| Formula | Symmetry | Case | Method | Result |
|---|---|---|---|---|
| cubic ZrN | - | ε = +3% along [001], all other strain components zero | DFT-PBEsol | density of states at the Fermi level 0.342 states/eV per atom; mean Fermi velocity 9.904 10⁵ m/s; energy relative to the unstrained cell 16.75 meV/atom; uniaxial stress, positive in tension 14.66 GPa |
| ZrTiO4 | Pmn2_1 | -0.5% (001) biaxial strain | PET-OMat-S (machine-learned potential) | volume 11.8 Å³ per atom |